DFT (r2SCAN) run on Mg3TeO6 [R-3] finished: K0 = 139 GPa
DFT (r2SCAN) run on HoFe3Ge2 [Pnma] finished: K0 = 112 GPa
DFT (r2SCAN) run on Cd3BeSe4 [P-43m] finished: K0 = 57 GPa
DFT (r2SCAN) run on ZrTiAs [I4/mmm] finished: K0 = 145 GPa
DFT (r2SCAN) run on gamma-TiAl finished: K0 = 114 GPa; vs measured: TiAl (γ, P4/mmm): bulk modulus 111 GPa
DFT (r2SCAN) run on BaZn(BO3)F [P-6] finished: K0 = 92 GPa
DFT (r2SCAN) run on Co7Si16Sb [Fm-3m] finished: K0 = 168 GPa
r2SCAN+rVV10 run on ZnGa2O4 spinel finished: K0 = 202 GPa; vs measured: bulk modulus 233 GPa (spinel)
r2SCAN+rVV10 run on Ag2HgSiTeSe3 [P1] finished: K0 = 39 GPa
r2SCAN+rVV10 run on Er2InSe [Cmcm] finished: K0 = 78 GPa
DFT (r2SCAN) run on Au2Ga [Cmc2_1] finished: K0 = 122 GPa
r2SCAN+rVV10 run on zinc blende CdSe [F-43m] finished: K0 = 54 GPa; vs measured: CdSe (P63mc): bulk modulus 55 GPa
DFT (r2SCAN) run on Ho2MgTiO6 [P2_1/c] finished: K0 = 183 GPa
DFT (r2SCAN) run on Y7ScPd40Sn8 [I4/mmm] finished: K0 = 137 GPa
DFT (r2SCAN) run on NdTm3S6 [P2_1/m] finished: K0 = 87 GPa
DFT (LDA) run on VMo5 [Cmmm] finished: K0 = 281 GPa
r2SCAN+rVV10 run on GaPSe2S2 [P2_1/c] finished: K0 = 17 GPa
r2SCAN+rVV10 run on orthorhombic LiGaS2 finished: K0 = 49 GPa
r2SCAN+rVV10 run on Sn4SI6 [C2/m] finished: K0 = 20 GPa
DFT (r2SCAN) run on Nb6RuPd [Pm-3] finished: K0 = 208 GPa
r2SCAN+rVV10 run on CaPdF4 [I4/mcm] finished: K0 = 91 GPa
DFT (r2SCAN) run on RbMn4Se8 [R-3m] finished: K0 = 19 GPa
DFT (r2SCAN) run on Sc3Sb2S [P-3m1] finished: K0 = 78 GPa
DFT (r2SCAN) run on Cs2TiW3O12 [R-3m] finished: K0 = 133 GPa